Computed values

- η-Nb3Cr3C: r2SCAN crystallographic density D_x 7.81 g/cm^3, E_compound − E_competing phases 139 meV atom⁻¹, atomisation energy per atom 5.45 eV/atom, Fermi-level density of states 0.19 per eV per atom
- trigonal NdY2O3Br3 in P-3m1, trigonal: r²SCAN+rVV10 crystallographic density D_x 5.22 g/cm^3
- ScCl3 in P63/mcm: r2SCAN crystallographic density D_x 2.15 g/cm^3, E_compound − E_competing phases 74 meV atom⁻¹ [expt.: ScCl3 (D0_5 type, R-3): density = 2.39 g/cm³]
- zavaritskite (BiOF) in P4/nmm: r²SCAN+rVV10 crystallographic density D_x 9.45 g/cm^3, E_compound − E_competing phases -33 meV atom⁻¹, atomisation energy per atom 4.11 eV/atom [expt.: density = 9 g/cm³ (zavaritskite, measured specific gravity)]
- A15 Nb3Ge in Pm-3n: r2SCAN crystallographic density D_x 8.56 g/cm^3, E_compound − E_competing phases 50 meV atom⁻¹, atomisation energy per atom 6.13 eV/atom, Fermi-level density of states 1.34 per eV per atom [expt.: density = 8.47 g/cm³ (β-W type, X-ray density)]
- cubic RbBa3S4 in Pm-3m, cubic: r2SCAN crystallographic density D_x 3.85 g/cm^3, E_compound − E_competing phases 171 meV atom⁻¹, atomisation energy per atom 4.26 eV/atom, Fermi-level density of states 0.88 per eV per atom
- monoclinic OsSbTe in P2_1/c, monoclinic: r²SCAN+rVV10 crystallographic density D_x 10.94 g/cm^3, E_compound − E_competing phases -31 meV atom⁻¹, atomisation energy per atom 4.77 eV/atom [expt.: density = 10.96 g/cm³ (arsenopyrite type, 298 K, X-ray density)]
- monoclinic TlFe3Te3 in P2_1/m, monoclinic: r2SCAN crystallographic density D_x 7.34 g/cm^3, E_compound − E_competing phases 41 meV atom⁻¹, atomisation energy per atom 3.40 eV/atom, Fermi-level density of states 0.63 per eV per atom
- Y2MgCBr4 in R-3m: r²SCAN+rVV10 crystallographic density D_x 4.50 g/cm^3, E_compound − E_competing phases 2 meV atom⁻¹
- rhombohedral Sr2AgPBr2 in R-3m, rhombohedral: r²SCAN+rVV10 crystallographic density D_x 4.48 g/cm^3, E_compound − E_competing phases 39 meV atom⁻¹, atomisation energy per atom 3.88 eV/atom
- tetragonal KWO2N in P4mm, tetragonal: r2SCAN crystallographic density D_x 6.09 g/cm^3, E_compound − E_competing phases 72 meV atom⁻¹, atomisation energy per atom 5.59 eV/atom
- tetragonal Na13C4F12 in P4/mmm, tetragonal: r2SCAN crystallographic density D_x 2.36 g/cm^3, E_compound − E_competing phases 129 meV atom⁻¹, atomisation energy per atom 4.21 eV/atom
- trigonal Ca4Cu2P3I in P-3m1, trigonal: r2SCAN crystallographic density D_x 3.74 g/cm^3, E_compound − E_competing phases 83 meV atom⁻¹, atomisation energy per atom 3.93 eV/atom
- tetragonal Ca2Al5Si in P4/mmm, tetragonal: PBEsol crystallographic density D_x 2.69 g/cm^3, Fermi-level density of states 0.41 per eV per atom
- hexagonal LaZn5 in P6/mmm, hexagonal: r2SCAN crystallographic density D_x 7.22 g/cm^3, Fermi-level density of states 0.35 per eV per atom
- LaN2 in C2/c: r2SCAN crystallographic density D_x 6.25 g/cm^3, E_compound − E_competing phases -16 meV atom⁻¹, Fermi-level density of states 0.49 per eV per atom
- hexagonal Hf2GeP in P6_3/mmc, hexagonal: r2SCAN crystallographic density D_x 10.04 g/cm^3, E_compound − E_competing phases 21 meV atom⁻¹, atomisation energy per atom 6.04 eV/atom, Fermi-level density of states 0.56 per eV per atom
- cubic CsGeCl3 in Pm-3m: r²SCAN+rVV10 crystallographic density D_x 3.61 g/cm^3, E_compound − E_competing phases 20 meV atom⁻¹, atomisation energy per atom 3.33 eV/atom [expt.: CsGeCl3 (hexagonal): density = 3.15 g/cm³ (298 K)]
- B2 InTe: r2SCAN crystallographic density D_x 7.01 g/cm^3, E_compound − E_competing phases 379 meV atom⁻¹, atomisation energy per atom 2.44 eV/atom, Fermi-level density of states 0.59 per eV per atom [expt.: InTe (tetragonal, I4/mcm): density = 6.29 g/cm³]
- orthorhombic Ba3In2N4 in Pnna, orthorhombic: r2SCAN crystallographic density D_x 6.26 g/cm^3, E_compound − E_competing phases 198 meV atom⁻¹, atomisation energy per atom 3.81 eV/atom
- BaSnF6 in R-3: r2SCAN crystallographic density D_x 5.26 g/cm^3, E_compound − E_competing phases -105 meV atom⁻¹, atomisation energy per atom 4.69 eV/atom
- cubic LiYRuH6 in F-43m, cubic: r2SCAN crystallographic density D_x 4.21 g/cm^3, E_compound − E_competing phases -116 meV atom⁻¹, atomisation energy per atom 3.51 eV/atom
- Sr3Hg3Pb2Bi in P3m1: r2SCAN crystallographic density D_x 8.64 g/cm^3, atomisation energy per atom 2.22 eV/atom, Fermi-level density of states 0.48 per eV per atom
- BaMg2Se2S in Cmc21: r2SCAN crystallographic density D_x 3.46 g/cm^3, E_compound − E_competing phases 110 meV atom⁻¹, atomisation energy per atom 3.98 eV/atom